According to a collision-limit estimate on ωB97M(2)//PBE0-D3(BJ) with Lindemann falloff, the gas-phase reaction cyclo[CH2CH2CHCHCHCHCHCH] → cyclo[CH2CHCHCHCHCHCHCH] + H (remark: not checked against measurements) has a decadic logarithm of the maximum rate coefficient in s⁻¹ at 300 °C in 100 Pa of N₂ of -5.7.

According to a collision-limit estimate on r2SCAN-D4//PBE0-D3(BJ) with Lindemann falloff, the gas-phase reaction Pt(CH3)3Cp → Pt(CH3)2Cp + CH3 (remark: not checked against measurements) has a decadic logarithm of the maximum rate coefficient in s⁻¹ at 300 °C in 100 Pa of N₂ of 0.5.